rhombohedral LaAlO3 in R-3c, interstitial Ag, in the lowest form on its migration path
functional: r²SCAN
remark: rough, as the host's stress is far from linear; the supercell may bias an open shell's anisotropy; depends on the cell's size; not checked against measurements
minimum eigenvalue of the elastic dipole tensor P(q = +2), electron chemical potential at the VBM (positive for a defect that expands the host): 23.0 eV
elastic dipole P_mid (intermediate eigenvalue, positive for outward expansion of the crystal), charge +2, E_F = VBM: 25.2 eV
largest principal elastic dipole component, q = +2, Fermi level referenced to and set at the VBM (positive sign for lattice dilation): 41.2 eV